DFT results

Co(0001) (bare) versus SiOCH, represented by methylated amorphous SiO$_2$ with 2.8 Si–CH$_3$ and 1.4 OH per nm², initial uptake of bis(ethylcyclopentadienyl)ruthenium after the inhibitor 3-hexyne (100 Pa; a layer with a one-molecule gap in each cell wherever it stays), precursor partial pressure 10 Pa by transition-state theory on optB88-vdW//r²SCAN+rVV10 (no better than guessing on published processes) (remark: r2SCAN+rVV10 missed its lab check on sticking probabilities; first steps on ideal surfaces, not a film's selectivity; one patch of a glass that a learned potential made; the limits are for a further step that takes 1 s or no time; the slab may have a lower form; this approach missed its lab check on selectivity; uptake on Co(0001) is rough; uptake on SiOCH may be too high) => lower limit of log10 of the uptake rate on Co(0001) over that on SiOCH (150 °C) 9.3, upper limit of log10 of the uptake rate on Co(0001) over that on SiOCH (150 °C) 13.0